DFT results

Calculations on antisite silicon on the aluminum sublattice (SiAl) in Al1 Na1 O4 Si1 (Pca21, orthorhombic) (4a position (0.03, 0.94, 0.75), optimal growth conditions for forming this defect) with r2SCAN with HSE06 band edges (remark: further charges may be stable) yield an E_form (EF at midgap) of -0.93 eV.